PBEsol+D3 gives Cd5SeTe4 in I-4m2 an electron effective mass of 0.05 m_0.

PBEsol predicts that SrAgBi in Pnma has a cell parameter a of 8.070 Å, a lattice parameter b of 4.928 Å, a lattice parameter c of 8.458 Å, a crystal density of 7.987 g/cm3, a mean nearest-neighbour (NN) spacing of 3.043 Å and a closest atom–atom distance of 2.885 Å.

LDA predicts that ReSTe in F-43m has a calculated HOMO-LUMO gap of 0.000 eV.

PBEsol gives Sn on the Sb site (Sn(Sb)) (site 1 of 4) in a sheet of Sb4Se3Te3 (doped with 25% tin) (remark: doubtful) an electron work function of 5.0 eV.

HSEsol predicts that CaPdAgSi2(100) surface in I-4m2 (film 6.3 angstroms in thickness) (remark: doubtful) has a N(E) within ~0.2 eV of E_F of 0.441 states/eV per atom.

r2SCAN predicts that CaMnAsH(100) surface in P4/nmm (film 3.8 angstroms in thickness) has an electron work function of 3.7 eV.

HSE06 predicts that As on the S site (As(S)) in Mg3S2Se in Immm (site fraction 1/18) (remark: doubtful: the run may have ended in a false, metastable or unconverged electronic or spin state) has a calculated max. energy gap near E_F of 1.793 eV and a calculated HOMO-LUMO gap of 0.000 eV.

DD-RSH-CAM gives SrCuTaS4 in P2_1/m a calculated max. energy gap near E_F of 3.764 eV and a calculated HOMO-LUMO gap of 3.764 eV.

r2SCAN+D3(BJ)-ATM predicts that Na on the Sn site (Na(Sn)) in pyrochlore La2Sn2O7 (site fraction 1/8) has a total spin moment m_s of the cell of 3 Bohr magnetons and a highest spin moment of any atom of 0.366 Bohr magnetons.

LDA predicts that GaAlAsSb(010) surface in Cm (film 13.3 angstroms in thickness) has an electron work function of 4.7 eV.

PET-MAD-S 1.6 (machine-learned potential) predicts that HfNb2Mo in P4/mmm has a G_VRH of 62.54 GPa, an isotropic Young's modulus in the Voigt–Reuss–Hill (VRH) scheme of 161.9 GPa, an elastic stiffness coefficient c11 of 245.6 GPa, an elastic stiffness coefficient c12 of 76.73 GPa, an elastic stiffness coefficient c13 of 90.47 GPa and an elastic stiffness coefficient c33 of 184.1 GPa.

r2SCAN+rVV10 gives Rh on the Fe site (Rh(Fe)) in L12 Ni3Fe in Pm-3m (site fraction 1/8) a N(E) within ~0.4 eV of E_F of 0.699 states/eV per atom, a spin polarization near E_F of -63.59 %, a total spin moment m_s of the cell of 40.45 Bohr magnetons and a highest spin moment of any atom of 3.226 Bohr magnetons.

r2SCAN predicts that TaNb4Ga3(101) surface in I4/mcm (film 11.3 angstroms in thickness) (remark: doubtful: the average over energy may be far from the value at the Fermi level itself, and can even change the other way) has a N(E) within ~0.2 eV of E_F of 0.819 states/eV per atom.

PBEsol gives In8GaSi in P1 an average volume per atom of 24 Å³ per atom.

PBEsol gives RuIr2Co2 in R-3m a B_0 of 301 GPa.

vdW-DF3-opt1 gives Mg on the Zn site (Mg(Zn)) (site 1 of 2) in Cd2Zn3O5 in R-3m (site fraction 1/12) (remark: doubtful: it includes the strain energy of another functional's geometry) an energy of substitution of -3.0 eV.

r2SCAN+SOC predicts that Bi on the Sb site (Bi(Sb)) (next to 3 Pt and 1 Sb) in IrPt3Sb8 in R-3 (doped with 6.25% bismuth) has a N(E) within ~0.4 eV of E_F of 0.367 states/eV per atom.

HSE06 predicts that Al on the Ga site (Al(Ga)) in Pd5GaP in P4/mmm (site fraction 1/4) has an energy of substitution of -0.6 eV.

HSE06 gives the (100) surface of Zr2AuAg in I4/mmm (6.3 Å film) a calculated E_g of 0.0 eV.

OFR2 predicts that a neutral native Sc interstitial (Sc(i)) in Sc7P3 in P6_3mc (simulation box of 40 atoms) has a N(E) within ~0.4 eV of E_F of 0.930 states/eV per atom.

r2SCAN+rVV10 gives TiVSnS6 in R3 a N(E) within ~0.2 eV of E_F of 0.309 states/eV per atom.

r2SCAN predicts that Hf6PdIn2 in P-62m has a N(E) within ~0.4 eV of E_F of 0.850 states/eV per atom.

HSE06 gives MoCo3Ni4(100) surface in I4/mmm (film 3.5 angstroms in thickness) a N(E) within ~0.2 eV of E_F of 0.209 states/eV per atom, a spin polarization near E_F of 49.57 % and a highest spin moment of any atom of 2.330 Bohr magnetons.

HSE06 predicts that NiAu3(110) surface in P4/mmm (film 4.1 angstroms in thickness) has a N(E) within ~0.2 eV of E_F of 0.299 states/eV per atom, a spin polarization near E_F of 1.01 % and a highest spin moment of any atom of 0.981 Bohr magnetons.